Computed values

compound & symmetry & case & functional & remark & result \\
\hline
indium gallium zinc oxide & P2/m & complex of zinc-site lithium and fluorine at an interstitial site, ordered cations, ground-state configuration in each charge state & DD-r2SCAN & not checked against measurements & relaxation volume (charge -1, Fermi level at the valence band top) 6.6 Å³; relaxation volume (charge -1, Fermi level at the conduction band bottom) 2.9 Å³ \\
diamond cubic elemental silicon & - & silver at an interstitial site, charge state +1 & PBEsol & - & distance from Ag to Si (the 4 nearest Si) 2.49 Å; stretching force constant between Ag and Si (the 4 nearest Si) 4.6 eV/Å²; distance from Ag to Si (the 5th to 10th nearest Si) 2.76 Å; stretching force constant between Ag and Si (the 5th to 10th nearest Si) 1.7 eV/Å² \\
amorphous SiO$_2$ film surface with an areal OH density of 4.1/nm² & - & reaction O-H* + MoCl5 → O-MoCl4* + HCl at a full inhibitor layer of (3-aminopropyl)triethoxysilane (bound by APTES + H* → SiC7H18NO2* + C2H6O; 1.4 per nm²), cell footprint 1.45 nm² & optB88-vdW//r2SCAN+rVV10 & not checked against measurements; an unconfirmed saddle; one patch of a glass that a learned potential made; the slab has a lower form & transition-state energy (relative to the separated reactants) 0.05 eV; activation barrier (from the adsorbed state) 0.92 eV; shift of the transition-state energy by the inhibitor (inhibited less uninhibited surface, each at its best site) 0.67 eV \\
fcc Cu Σ99 STGB (tilt axis [1-10], boundary plane (771)) & - & - & RPBE & not checked against measurements & work of separation 2.09 J/m² \\
CH$_3$C(CH)C(CH$_2$)CH$_2$* + O* → CH$_3$C(C)C(CH$_2$)CH$_2$* + OH* on Ru(10-15) & - & - & harmonic transition-state theory on rev-vdW-DF2 & this method missed its lab check on barriers & log10 of the forward rate constant in s⁻¹ (200 °C, per site at unit coverages) 3.6; log10 of the forward rate constant in s⁻¹ (300 °C, per site at unit coverages) 5.3; log10 of the forward rate constant in s⁻¹ (400 °C, per site at unit coverages) 6.4; log10 of the backward rate constant in s⁻¹ (300 °C, per site at unit coverages) 2.4 \\
monoclinic ZrO2 & P21/c & Ru on Zr's site, in its lowest form at each charge & HSE06 & not checked against measurements & relaxation volume (charge -1, Fermi level at the valence band top) -1.1 Å³; relaxation volume (charge -1, Fermi level at the conduction band bottom) -0.6 Å³ \\
the reaction Ir(cyclo[C(CHCH3)CHCHCHCH])* → Ir* + cyclo[C(CHCH3)CHCHCHCH]* on Ir(211) & - & - & harmonic transition-state theory on optB88-vdW//rev-vdW-DF2 & the same calculation in rev-vdW-DF2 missed its lab check on barriers; the saddle has no imaginary mode on a rigid slab & log10 of the forward rate constant in s⁻¹ (200 °C) 3.0; log10 of the forward rate constant in s⁻¹ (300 °C) 4.7; log10 of the forward rate constant in s⁻¹ (400 °C) 5.9; log10 of the backward rate constant in s⁻¹ (300 °C, per site at unit coverages) 7.5 \\
hydroxyl-covered monoclinic HfO$_2$(-111) with OH densities of 2.3 nm⁻² (terminal) and 2.3 nm⁻² (bridging) & - & surface Hf atom (bonded to 6 O, and to Cl of the adsorbate; 2.0 Å below the adsorbate-free surface's top heavy atom) beside reacted SiMe3Cl (split into C3H9Si (on O) and Cl (on Hf)), adsorbed at a surface density of 0.76 × 10¹⁴ per cm² & PBEsol ΔSCF on r2SCAN+rVV10 geometries & its lab check passed, but had no case like this; other products may be lower; less sure for a transition metal in a compound & core-level Hf 4f7/2 binding-energy shift (relative to the substrate's own line) 0.08 eV \\